| compound | symmetry | functional | result |
|---|---|---|---|
| Cs2ReClF6 | C2/m | r²SCAN | electron effective mass along b 3.3 m0; conduction-band effective mass along a 8.3 m0 |
| VHTe2 | R3m | r2SCAN+rVV10 | electron eff. mass (ab plane) 0.68 m0; me* along c 1.0 m0 |
| Pb5SnBr12 | C2/m | r2SCAN+rVV10 | conduction-band effective mass along a 0.34 m0; electron effective mass along b 0.34 m0; effective electron mass along c* 2.1 m0 |
| Sr6CuRu2O12 | C2/m | r²SCAN | electron effective mass along b 22 m0; electron effective mass at 24° from [101] 37 m0 |
| FrRb2SiF7 | P4/mbm | r²SCAN | electron eff. mass (ab plane) 0.46 m0; me* along c 0.45 m0 |
| Na4LaCe3S8 | R-3m | r²SCAN | electron eff. mass (ab plane) 10 m0; me* along c 10 m0 |
| C10H12IN3O6S | P21/m | r2SCAN+rVV10 | electron effective mass along b 17 m0; me* (2° from [001]) 46 m0 |
| K3Np2PuTe6 | C2/m | r2SCAN+rVV10 | electron effective mass along b 3.1 m0; electron mass 3° off the a-axis 7.5 m0 |
| Rb3TlBr4 | I4/mmm | r2SCAN+rVV10 | electron eff. mass (ab plane) 0.44 m0; me* along c 4.0 m0 |
| Ba2SrRhO6 | C2/m | r²SCAN | effective electron mass at 2° to the a* axis 0.89 m0; me* (2° from [001]) 1.6 m0; electron effective mass along b 1.7 m0 |
| TlPuO(AsO4) | C2/c | r²SCAN | me* along c 1.5 m0 |
| SrGaF5 | P212121 | r²SCAN | conduction-band effective mass along a 0.57 m0; me* along c 0.59 m0; electron effective mass along b 0.59 m0 |